Computed values

r2SCAN+rVV10 predicts that zirconium-substituted tetragonal HfO$_{2}$ (P42/nmc) with a cation doping level of 75% and sequential dopant filling of adjacent cation layers parallel to (100) of the ferroelectric phase (Zr$_{24}$Hf$_{8}$O$_{64}$ cell at its equilibrium lattice parameters) (remark: not checked against measurements) has a ⟨ε$_{∞}$⟩ of 5.02.
PBEsol ΔSCF on r2SCAN geometries predicts that a C–As defect pair (CO–AsSi) in α-quartz silica (charge -1, atom: C with 1 O at 1.44 Å, 1 Si at 1.77 Å and 1 As at 1.79 Å, part of the defect) (remark: such values missed their lab check) has a ΔE$_{B}$(C 1s) relative to C_Si (q = 0) of -9.26 eV.
PBE0-D3(BJ) on r2SCAN+rVV10 geometries gives one CO2 molecule in amorphous SiOCN with 11 at.% H (Si$_{40}$O$_{40}$N$_{18}$C$_{10}$H$_{14}$ model) (at one cell's bottleneck, in a ring of 8 Si, 1 C, 2 N and 5 O atoms, centred 2.17 Å from the nearest atom of the undisturbed glass, closest contact C to H 2.35 Å) (remark: not checked against measurements; the glass is a bond-switching model; for the intact gas, which may also react with the glass) a bottleneck energy of the easiest permeation path through the glass, relative to the permeant in vacuum of 0.04 eV and an overall diffusion barrier along the optimal minimum-energy path (MEP) through the glass, referenced to the lowest-energy site of 0.48 eV.
transition-state theory on r2SCAN+rVV10 predicts that (cyclopentadienyl)tris(dimethylamido)hafnium adsorbed on Co (0001), bare (0.84 nm² supercell, gas pressure 10 Pa) (remark: crowded by its periodic images) has a log₁₀ of the equilibrium fractional surface coverage of the undissociated molecule at 250 °C, reactions excluded of -0.1.
optB88-vdW//rev-vdW-DF2 predicts that the reaction Co(EtCp)2* + H* → Co(EtCp)* + EtCpH* on Si-terminated CoSi2(111) (EtCpH: 1-ethylcyclopentadiene) (remark: the same calculation in rev-vdW-DF2 missed its lab check; the path may rise further; only an estimate, as no saddle converged) has an activation energy relative to the separately adsorbed reactants of 2.19 eV.
HSE06 + transition-state theory with a kT/h prefactor predicts that a Si dangling bond (backed by two Si and one Ge, a centre of the Pb family) near the interface of SiO$_{2}$ on Si$_{0.75}$Ge$_{0.25}$(001) strained to the silicon lattice (0.9 Å into the Si0.75Ge0.25 from interface 1, total charge +1, reaction: Si-H + H on an anion → bare Si + H2) (remark: one path at one site in one model; an end point may not be fully relaxed; the reactants have a lower arrangement; this method missed its lab check) has a base-10 logarithm of the zero-point-corrected forward rate in s⁻¹ at 125 °C of 6.3 and a base-10 logarithm of the zero-point-corrected forward rate in s⁻¹ at 400 °C of 9.3.
ωB97M-V//r2SCAN+rVV10 gives the reaction Sn(hfac)3* + F* + Hhfac(g) → Sn(hfac)4* + HF(g) at a top Sn atom (originally bonded to 6 F) on SnF4(001) (1.65 nm² cell) (remark: not checked against measurements; a state may be metastable; crowded by its periodic images) a reaction energy of ligand uptake of 1.08 eV.
r²SCAN predicts that an O atom (bonded to 2 Ga and 1 Zn; 3.57 Å from the defect) at interstitial H (charge -1; as H on metal; nearest metals Ga at 1.6 Å, Zn at 1.9 Å, Zn at 2.6 Å, Ga at 2.7 Å and Ga at 3.1 Å) in amorphous mixed oxide of indium, gallium and zinc in the atomic proportions 1:3:6 (remark: such values missed their lab check; a learned potential made the glass; usually not the lowest form at this charge) has a ¹⁷O quadrupole coupling constant (C_Q) of 3.76 MHz and a quadrupole asymmetry parameter η of 0.14.
HSE predicts that self-trapped holes (a peroxide at charge +2) in amorphous In-Ga-Zn oxide (In:Ga:Zn = 5:1:6) (on atoms within a few Å of an O site at the top of the valence band, originally bonded to Zn at 1.89 Å, Zn at 1.93 Å, Zn at 1.95 Å, Zn at 2.04 Å, Fermi level at the conduction band minimum, against the perfect film) (remark: a learned potential made the glass; not checked against measurements, and a related check on crystals missed; one site in one model) has a charged-state formation energy (q = +2) of 2.87 eV.
r2SCAN+rVV10 predicts that one He atom on free-standing monolayer 1H-WS2 with two S vacancies, one in each face and as close as they can be (saddle-point configuration for penetration) (remark: bonds of the sheet break open) has a strain energy of the sheet of 1.66 eV and a total magnetic moment of 0.00 Bohr magnetons.
GGA-PBEsol gives the band of the N-H stretch of NH bonded to C and Hf (one mode per cell) at the reacting site after the step OH* + aniline → NHPh* + H2O on HfO$_{2}$(-111) (monoclinic, hydroxylated, terminal OH 2.3/nm², bridging OH 2.3/nm²) (cell area 1.3 nm²) (remark: the product may have lower forms) a mean bond distance of the stretching bonds of 1.025 Å.
transition-state theory on rev-vdW-DF2//r2SCAN+rVV10 (no better than guessing on published processes) predicts that the initial uptake of SiH4 with no inhibitor on bare buckled-dimer Si(100)-p(2×2) vs a-SiO$_{2}$ (4.1 OH/nm²) (precursor partial pressure 10 Pa) (remark: this method missed its lab check on sticking probabilities; first steps on ideal surfaces, not a film's selectivity; one patch of a glass that a learned potential made; the slab has a lower form; this approach missed its lab check on selectivity) has a common logarithm of the uptake rate on bare Si normalized to that on SiO$_{2}$ at 400 °C of 9.0 and a common logarithm of the uptake rate on bare Si normalized to that on SiO$_{2}$ at 500 °C of 7.6.